DFT results

## KHgRuBr6 in P312
r2SCAN+rVV10 results
hole mass (in the ab plane): 4.5 m_e
hole mass (along c): 12 m_e

## Y2Te3 in Fddd
r2SCAN+rVV10 results
hole mass (along a): 0.49 m_e
hole mass (along b): 0.50 m_e
hole mass (along c): 0.53 m_e

## PaSbS4 in C2/m
r2SCAN+rVV10 results
hole mass (at 12° from c): 0.38 m_e
hole mass (along b): 0.97 m_e
hole mass (at 12° from the normal to the bc plane): 2.2 m_e

## NaAs in P212121
DFT-r2SCAN results
hole mass (along a): 0.67 m_e
hole mass (along c): 0.80 m_e
hole mass (along b): 1.2 m_e

## MnGa2Cl8 in Pc
r2SCAN+U+rVV10 results
hole mass (at 6° from the normal to the bc plane): 7.0 m_e
hole mass (at 6° from c): 30 m_e
hole mass (along b): 37 m_e

## NaTlHgS2 in C2/m
r2SCAN+rVV10 results
hole mass (along b): 0.46 m_e
hole mass (at 3° from a): 0.66 m_e
hole mass (at 3° from the normal to the ab plane): 14 m_e

## Gd2TeSe2 in Immm
r2SCAN+rVV10 results
hole mass (along c): 0.36 m_e
hole mass (along a): 0.79 m_e
hole mass (along b): 2.0 m_e

## C13H12N2O in P-1
r2SCAN+rVV10 results
hole mass (at 7° from a): 12 m_e
hole mass (at 3° from c): 28 m_e
hole mass (at 4° from the normal to the ac plane): 37 m_e